At the PBEsol level, ScZn2 in P6/mmm shows a heat of formation of -0.38 eV/atom.